r2SCAN+rVV10 shifted to the HSE06 gap run on Nb2Rb3S11 in P2_1/c, #14 finished: computed absorption onset energy minus bandgap = 0.01 eV, lowest photon energy with direct absorption coefficient α_dir ≥ 10 μm⁻¹ = 2.87 eV, linear absorption coefficient (direct transitions, 589 nm) = 0.00 per μm, ideal solar cell efficiency η (thickness L = 0.5 μm, direct absorption) = 14.7 %
DFT (r2SCAN) run on Li3PuN3 in I4/mmm finished: N(E_F) including spin-orbit coupling = 0.06 per eV per atom
DFT (r2SCAN) run on Pd4V3 in P6/mmm, #191 finished: real part of the dielectric function at 633 nm = -3.8, optical dielectric constant (imaginary part, 633 nm) = 25
r2SCAN+U run on AmFe2Ra3O9 in P-3m1, #164 finished: electron DOS effective mass = 13 mₑ, N_c at room temperature = 1.2e+21 per cm³, separation between the lowest conduction band and the next one of the same spin = 0.78 eV, hole effective mass = 35 mₑ, DOS effective mass m*_DOS (holes) = 19 mₑ, N_V (300 K) = 2.2e+21 per cm³
DFT (r2SCAN) run on GaInNi2 in P6_3/mmc, #194 finished: small-sphere absorption in water over the 400–700 nm range = 18 μm²/μm³, small-sphere absorption in water over the 700–1350 nm range = 8.6 μm²/μm³
DFT (r2SCAN) run on Sc3BO6 in Cmc2_1, #36 finished: ratio of bulk to shear moduli (K/G) = 2.06, longitudinal elastic wave velocity (v_l) = 8.52 km s⁻¹, shear sound velocity = 4.62 km s⁻¹, average speed of sound = 5.16 km s⁻¹, T_D = 711 K, minimum phonon thermal conductivity = 2.1 W/m-K
r2SCAN+rVV10 run on Zn2HgSe3 in Cc, #9 finished: bulk modulus K = 63 GPa
r2SCAN+rVV10 run on Ag4RbCl7 in Immm, #71 finished: R at λ = 450 nm = 2 %, R at λ = 550 nm = 3 %, R at λ = 633 nm = 18 %, R at λ = 650 nm = 22 %
DFT (r2SCAN) run on Ni3PdGe4 in Pm finished: elastic constant C46 = -6.2 GPa
hybrid DFT (HSE06) run on NaCuPS4 in I4/mcm finished: computed band gap = 1.66 eV
r2SCAN+SOC run on Mn4NbTa in P-3m1, #164 finished: magnetocrystalline anisotropy constant = 2.94 MJ/m³, magnetic anisotropy energy (MAE) = 0.40 meV per magnetic atom
DFT (r2SCAN) run on Ru4Cu3LaO12 in Im-3, #204 finished: R at λ = 450 nm = 23 %, R at λ = 550 nm = 23 %, R at λ = 633 nm = 32 %, R at λ = 650 nm = 31 %
DFT (r2SCAN) run on LiNaAs2S4 in P1, #1 finished: bandgap pressure coefficient α_P = -142 meV/GPa, computed slope of E_g versus the natural logarithm of volume = 3.20 eV, computed direct band gap deformation potential ∂E_g,dir/∂ln V = 2.89 eV, bulk modulus (K) = 22.6 GPa
DFT (r2SCAN) run on Zn2NiAc in Cmcm, #63 finished: closest Ni–Zn contact distance = 2.53 Å, closest Ac–Ni contact distance = 2.85 Å
DFT (r2SCAN) run on GaAuAg in P-6m2, #187 finished: volume = 17.2 Å^3/atom
r2SCAN+U run on NbTiO4 in Cmmm, #65 finished: magnetic moment = 0.16 μ_B/atom